r²SCAN+rVV10 gives Ge3AsP2 (C2/m) (at T = 600 K) an a-axis κph within one 100 nm crystallite of 1.7 W/(m K), a b-axis κph within one 100 nm crystallite of 11 W/(m K) and a κL along c in a single 100 nm grain of 2.5 W/(m K). r²SCAN+rVV10 gives ZnAl2TeSe3 (P1) (at T = 300 K) an a-axis κph within one 100 nm crystallite of 3.9 W/(m K), a b-axis κph within one 100 nm crystallite of 3.9 W/(m K) and a κL along c in a single 100 nm grain of 4.5 W/(m K). DFT-r2SCAN predicts that MgHgS2 (Cm) (at 300 K) has an a-axis κph within one 100 nm crystallite of 0.76 W/(m K), a b-axis κph within one 100 nm crystallite of 2.0 W/(m K) and a κL along c in a single 100 nm grain of 0.70 W/(m K). DFT-r2SCAN gives LiBiF4 (I41/a) (at 300 K) an a-axis κph within one 100 nm crystallite of 1.6 W/(m K), a b-axis κph within one 100 nm crystallite of 1.6 W/(m K) and a κL along c in a single 100 nm grain of 1.9 W/(m K). DFT-r2SCAN predicts that Mg2GaCr3S8 (R-3m) (at T = 300 K) has an a-axis κph within one 100 nm crystallite of 5.1 W/(m K), a b-axis κph within one 100 nm crystallite of 5.1 W/(m K) and a κL along c in a single 100 nm grain of 4.8 W/(m K). r²SCAN+rVV10 gives AsS2 (P21) (at T = 300 K) an a-axis κph within one 100 nm crystallite of 1.3 W/(m K), a b-axis κph within one 100 nm crystallite of 0.87 W/(m K) and a κL along c in a single 100 nm grain of 1.5 W/(m K). DFT-r2SCAN gives Mn2VSe4 (C2/m) (at 600 K) (remark: metallic, and in good metals electrons carry most of the heat; the lattice part leaves out scattering by electrons, so may be too high) an a-axis κph within one 100 nm crystallite of 1.1 W/(m K), a b-axis κph within one 100 nm crystallite of 1.2 W/(m K) and a κL along c in a single 100 nm grain of 0.90 W/(m K). r²SCAN+U predicts that Ba4CeMn3O12 (R-3m) (at 600 K) has an a-axis κph within one 100 nm crystallite of 1.5 W/(m K), a b-axis κph within one 100 nm crystallite of 1.5 W/(m K) and a κL along c in a single 100 nm grain of 1.6 W/(m K). DFT-r2SCAN gives BaLu2S4 (Pnma) (at T = 300 K) an a-axis κph within one 100 nm crystallite of 1.7 W/(m K), a b-axis κph within one 100 nm crystallite of 3.5 W/(m K) and a κL along c in a single 100 nm grain of 1.8 W/(m K). DFT-r2SCAN gives CuGaTeS (I212121) (at T = 300 K) an a-axis κph within one 100 nm crystallite of 2.8 W/(m K), a b-axis κph within one 100 nm crystallite of 3.0 W/(m K) and a κL along c in a single 100 nm grain of 2.4 W/(m K). DFT-r2SCAN gives Sr3CdIrO6 (R-3c) (at T = 300 K) an a-axis κph within one 100 nm crystallite of 2.6 W/(m K), a b-axis κph within one 100 nm crystallite of 2.6 W/(m K) and a κL along c in a single 100 nm grain of 4.1 W/(m K). r²SCAN+rVV10 predicts that GaGeS (R-3m) (at 600 K) has an a-axis κph within one 100 nm crystallite of 6.9 W/(m K), a b-axis κph within one 100 nm crystallite of 6.9 W/(m K) and a κL along c in a single 100 nm grain of 0.61 W/(m K).